r2SCAN+rVV10 gives C3H3O3N3 (C2/c) a magnetic moment per atom of 0.0 Bohr magnetons per atom.
DFT (r2SCAN) gives Ag₄TiSiS₆ (P3, No. 143) an atomic volume of 19 Å³/atom.
DFT (r2SCAN) gives Nb₁₂WC₁₃ (R-3, No. 148) an atomic volume of 11 Å³/atom.
hybrid DFT (HSE06) predicts that MgWN2 (P63/mmc) has an atomic volume of 10 Å³/atom.
DFT (r2SCAN) predicts that Dy₆Ni₁₆Si₇ (Pmm2, No. 25) (remark: 4f moments left out) has a magnetic moment per atom of 0.0 Bohr magnetons per atom.
r2SCAN+rVV10 predicts that a (10-14) slab of RbYS₂ (R-3m, No. 166) has an E_surf of 0.5 J/m2.
DFT (r2SCAN) predicts that neutral V_Ni in TaNi₂Pd (I4/mmm, No. 139) (Ni-rich chemical potentials) has an E_f of 1.9 eV.
DFT (LDA) gives AgBi₂Te₄ (R-3m, No. 166) an atomic volume of 29 Å³/atom.
DFT (r2SCAN) predicts that VSb4S8 (I-4m2) has an atomic volume of 27 Å³/atom.
HSEsol gives La₂Sm₂CdZnPdPtO₁₂ (P-1, No. 2) a ρ of 8.37 g/cm³ and an E_compound − E_competing phases of 24 meV/atom.
DFT (r2SCAN) gives TiNiPt3Zn3 (Pm) a magnetic moment per atom of 0.0 Bohr magnetons per atom.
r2SCAN+rVV10 gives Zn₂In₂Al₇P₉ (Imm2, No. 44) an atomic volume of 21 Å³/atom.